Computed values

Compound & System & Theory & Remark & Log10 of the reaction probability per collision from the gas (300 °C, if the layer doesn't block it) \\
\hline
reaction N2H4* → 2 NH2* on Ru(0001) precovered with 2.0 tmm per nm² & 1.02 nm² cell, tmm: trimethylenemethane & harmonic transition-state theory on rev-vdW-DF2 & this method missed its lab check on clean surfaces' barriers; any barrier to entering the layer is left out & 0.0 \\
the reaction Rh(EtCp)(cod)* → Rh(cod)* + (EtCp)* on Rh(211) precovered with 7.9 NH per nm² & 1.78 nm² cell, cod: 1,5-cyclooctadiene & harmonic transition-state theory on r2SCAN+rVV10//rev-vdW-DF2 & the same calculation in rev-vdW-DF2 missed its lab check on clean surfaces' barriers; any barrier to entering the layer is left out; only an estimate, as no saddle converged; the slab's lower magnetic state isn't used; may be too fast, as any rise to the separated fragments isn't counted & -2.6 \\
reaction MoCp2Cl2* → MoCp2Cl* + Cl* on Mo(110) precovered with 1.7 (Cp) per nm² & 1.75 nm² surface supercell & harmonic transition-state theory on optB88-vdW//rev-vdW-DF2 & the same calculation in rev-vdW-DF2 missed its lab check on clean surfaces' barriers; the path may rise further; any barrier to entering the layer is left out; only an estimate, as no saddle converged; may be too fast, as any rise to the separated fragments isn't counted; further bonds break past the saddle & 0.0 \\
H$_2$* → 2 H* step over Ir(211) with ethylcyclopentadienyl (EtCp) preadsorbed at 2.2 ligands/nm² & 1.82 nm² surface supercell & harmonic transition-state theory on rev-vdW-DF2 & this method missed its lab check on clean surfaces' barriers; any barrier to entering the layer is left out; the saddle is mainly another motion than the bond's breaking & -1.4 \\